Formula  Space group  System  Method  Result
hexagonal BN  -  nearest-neighbor Vac$_{\mathrm{B}}$–O$_{\mathrm{N}}$ pair, measured host lattice constants, roughly C2v-symmetric defect with q = -1 and spin quantum number 1/2  PBEsol on HSE06 geometries  net spin magnetization summed over all B sites 0.04 electrons; net spin magnetization summed over all N sites 0.96 electrons; net spin magnetization summed over all O sites 0.00 electrons
wurtzite GaN  P63mc  B on Ga's site next to Fe on Ga's site, charge -1, spin 2, about C1 symmetry  DD-PBE0 on HSE06 geometries  net spin magnetization summed over all B sites 0.00 electrons; net spin magnetization summed over all Fe sites 3.60 electrons; net spin magnetization summed over all Ga sites 0.08 electrons; net spin magnetization summed over all N sites 0.32 electrons